r²SCAN gives tetragonal ZrZn7 (space group P4/mmm) a formation energy of -0.13 eV/atom.

r²SCAN predicts that monoclinic Ti4Co2In5 (space group P2/m) has a volume of 17.9 Å³/atom.

r²SCAN gives orthorhombic Sc3AsO7 (space group C2221) a mean Bader basin volume (Sc) of 8.5 Å³, a mean Bader basin volume (As) of 5.7 Å³ and a mean Bader basin volume (O) of 12.3 Å³.

r²SCAN+rVV10 predicts that monoclinic CaYAgTe3 (space group P21/m) has a field gradient Vzz (Ag) of 2.04 ×10²¹ V/m², a field gradient's asymmetry (Ag) of 0.83, a field gradient Vzz (Ca) of -1.32 ×10²¹ V/m², a field gradient's asymmetry (Ca) of 0.46, a quadrupole coupling size (Ca) of 1.31 MHz and a highest NQR line (Ca) of 0.274 MHz.